[DFT-r2SCAN] KPd2O3 (R-3m): net moment = 0.00 μB per atom
[DFT-r2SCAN] Mn5F12 (P-1): net moment = 0.00 μB per atom
[r2SCAN+rVV10] LiSmB4O8 (P21212) (remark: 4f moments left out): net moment = 0.00 μB per atom
[DFT-r2SCAN] Eu2Ir9B6 (P6/mmm): net moment = 0.77 μB per atom
[DFT-r2SCAN] MnNi6In (P-6m2): net moment = 0.86 μB per atom
[rev-vdW-DF2] RbRuP (P4/nmm): net moment = 0.00 μB per atom
[DFT-r2SCAN] Al3SiO5N (P1): net moment = 0.00 μB per atom
[r2SCAN+rVV10] Hf4C3Br2 (R-3m): net moment = 0.00 μB per atom
[DFT-PBE] NiPdGe (P4/nmm): net moment = 0.00 μB per atom
[DFT-r2SCAN] Y2RuZn3 (Cmcm): net moment = 0.00 μB per atom
[r2SCAN+rVV10] AgAuP3 (C2/m): net moment = 0.00 μB per atom
[DFT-r2SCAN] Li7Sm2Os (P4/mmm) (remark: 4f moments left out): net moment = 0.00 μB per atom
[r2SCAN+rVV10] rhombohedral GeSe: net moment = 0.00 μB per atom
[DFT-r2SCAN] MoRe4Ni3 (Amm2): net moment = 0.00 μB per atom
[r2SCANh] monoclinic BaBiO3 (C2/m): net moment = 0.00 μB per atom
[r2SCAN+D3] Cd(OH)2·H2O (Cmc21): net moment = 0.00 μB per atom